First-principles data

C7H19IN2 (P21, No. 4) was studied in HSE06 hybrid DFT, where its computed Eg^dir equals 5.88 eV, its computed band gap with SOC equals 5.60 eV and its computed Eg^dir (with SOC) equals 5.63 eV.
Within r2SCAN meta-GGA, Tb2RuGe2 (C2/m, No. 12) is found to have a single-crystal elastic constant C46 of -2.3 GPa.
Within r²SCAN shifted to the HSE06 gap, ordered MgHf0.5Zr0.5N2 (P2/m, No. 10) is found to have a computed blueshift of the absorption onset from the bandgap of 1.09 eV, a photon energy at which the direct absorption coefficient reaches 10 μm⁻¹ of 3.27 eV, a coefficient of direct absorption for 589 nm light of 0.00 per μm and a photovoltaic efficiency limit of a 0.5 μm film from direct optical transitions of 2.4 %.
ordered CsScTe0.5Se1.5 (P3m1, No. 156) was studied in r²SCAN+rVV10, where its occupied Te 5p band center relative to the valence band maximum equals -2.01 eV, its occupation n_4p per Se atom equals 5.0 and its occupied Se 4p band center relative to the valence band maximum equals -2.66 eV.